First-principles data

## Ti_2/m-HfO₂(1̄11) with 2.3 terminal OH/nm² and 2.3 bridging OH/nm², lowest-energy structure found, surface reactions included
r2SCAN+rVV10 results
remark: it reacts with the surface, and a lower structure may well be missing
shortest Ti-Ti bond length in the cluster: 2.57 Å
nearest-neighbor distance to a surface O atom: 1.86 Å
sum of the Bader charges of the cluster atoms: 1.32 e
Hirshfeld net spin population N↑ − N↓ of the cluster: 2.0 μ_B
metal–support adhesion energy of the whole cluster, with the free cluster held in its adsorbed shape (positive if bound): 4.85 eV